Calculated properties

crystal & symmetry & system & method & result \\
\hline
MgCd$_{2}$ZnO$_{4}$ (magnesium cadmium zinc oxide) & Pm, #6 & neutral Zn-on-Cd antisite (Zn$_\text{Cd}$) (site 2 of 2), supercell size: 32 atoms, reference: pure elements & r2SCAN & formation energy E$_{f}$ -0.8 eV \\
rutile vanadium dioxide & - & - & PBEsol & electronic DOS in a window of about ±0.2 eV centered on the Fermi energy 0.506 states/eV per atom; spin polarization P close to the Fermi level 94.90 %; highest spin moment of any atom 1.008 μ_B \\
LaTiGe2 & Cmcm & neutral Ti vacancy, 32-atom cell, from the pure elements & PET-MAD-S 1.6 (machine-learned potential) & formation energy E$_{f}$ 1.6 eV \\
RuIr$_{2}$NiSi$_{8}$ (ruthenium iridium nickel silicide) & Pmmm, #47 & - & PBEsol & mass density 7.318 g/cm3; average nearest-neighbor distance 2.383 Å; unit cell dimension a 3.904 Å; unit cell dimension b 5.673 Å; unit-cell parameter c 7.879 Å; average distance d$_{avg}$ from Ir to the 8 nearest atoms 2.456 Å \\